DFT results

GGA-PBE gives the (100) surface of Sn2Ge3 (C2/m) (18.7 Å film, hydrogen-capped) (remark: doubtful) a density of states within about 0.2 eV of the Fermi energy of 0.029 states/eV per atom.